Simulation summary

1. MgCuSb (Pnma), Mn substituting for Cu, 1 in 8: HSE06 electronic density of states near the Fermi level (within about 0.4 eV) 0.139 states/eV per atom, electron spin polarization in an energy window around E_F -39.18 %, M_tot per cell 4.433 μ_B, largest atomic spin magnetic moment 4.248 μ_B
2. In8P7As (Pmmm), neutral Li interstitial, 32-atom cell: HSE12s electronic density of states near the Fermi level (within about 0.4 eV) 0.331 states/eV per atom
3. cubic FeBaO3 (Pm-3m), Ta-for-Ba substitution (Ta_Ba), 1 in 8: HSE06 electronic density of states near the Fermi level (within about 0.4 eV) 0.077 states/eV per atom, electron spin polarization in an energy window around E_F 99.97 %, largest atomic spin magnetic moment 3.849 μ_B
4. orthorhombic MnScSi (Pnma): HISS electronic density of states near the Fermi level (within about 0.4 eV) 0.377 states/eV per atom, electron spin polarization in an energy window around E_F -55.13 %, largest atomic spin magnetic moment 4.111 μ_B
5. trigonal Pt8Y3Ca (P3m1), neutral Y-site vacancy (V_Y) (next to 12 Pt and 4 Y), 36-atom cell: GGA-PBEsol electronic density of states near the Fermi level (within about 0.4 eV) 0.629 states/eV per atom
6. hexagonal AgMg3Ca2 (P6_3/mmc), Hg-for-Ag substitution (Hg_Ag), 1 in 6: HSE06 electronic density of states near the Fermi level (within about 0.4 eV) 0.510 states/eV per atom
7. monoclinic Pt2S2SeTe (Cm), neutral Se-site vacancy (V_Se) (site 1 of 2), 36-atom cell: rVV10 electronic density of states near the Fermi level (within about 0.4 eV) 0.318 states/eV per atom
8. tetragonal Pt3MnY2Si4 (P-4m2): r²SCAN electronic density of states near the Fermi level (within about 0.4 eV) 0.495 states/eV per atom